Calculated properties

1. BMg₂O₆Ta (space group Pnma, No. 62): r2SCAN shear modulus G 99 GPa, Young's modulus of elasticity 248 GPa
2. CdCr₈Mg₂Pd₉Pt₄ (space group P4/mmm, No. 123): r²SCANh magnetic moment 0.00 μ_B/atom
3. Cd₂Na₃O₆Ta (space group C2/m, No. 12): r²SCAN+rVV10 magnetic moment 0.00 μ_B/atom
4. As₄MgSc₃ (space group Pm-3m, No. 221): r2SCAN mean atomic volume 20.6 Å^3/atom
5. KNb₁₃O₃₃ (space group Pmmm, No. 47): PBEsol shear modulus G 30 GPa, Young's modulus of elasticity 79 GPa
6. Ag₄Cd₇IIn₄LiSe₁₅ (space group P1, No. 1): HSEsol mean atomic volume 27.7 Å^3/atom
7. B₂Co₅FeHf₂ (space group P4/mbm, No. 127): r2SCAN mean atomic volume 11.3 Å^3/atom
8. AlGaIn₂N₄ (space group I-4, No. 82): r2SCAN E_form -0.59 eV atom⁻¹
9. BaSc3HfGeN3 (space group Cmcm): r2SCAN shear modulus G 50 GPa, Young's modulus of elasticity 121 GPa
10. O₃RbSb (space group Pn-3, No. 201), no spin: r²SCAN+rVV10 mean atomic volume 15.3 Å^3/atom
11. LaY2Al3O9 (space group Pnma): r2SCAN bulk modulus K 201 GPa
12. CaIn(OH)S2 (space group R-3m): an optimally tuned hybrid with spin-orbit coupling calculated Eg 3.40 eV